{"compound": "single Cu adatom on 1 ML pseudomorphic Nb/Mo(110)", "method": "RPBE", "remark": "not checked against measurements; the added element's arrangement is assumed", "surface migration energy by the hopping mechanism, easiest direction [eV]": 0.217}
{"compound": "isolated W adatom on Ru(0001)", "method": "r2SCAN+rVV10", "remark": "this method missed its lab check on barriers", "surface migration energy by the hopping mechanism, easiest direction [eV]": 0.652}